We ran r2SCAN on a (010)-oriented Na2US3 surface in C2/m (17.8 Å slab) and found that its ionisation energy is 4.01 eV. We ran HSE06 on K2Fe2AlGaH12 in C2 (remark: doubtful: it includes the strain energy of another functional's geometry) and found that its ΔH_mix relative to KFeAlH6 (P312) and KFeGaH6 (P312) is -0.169 meV/atom.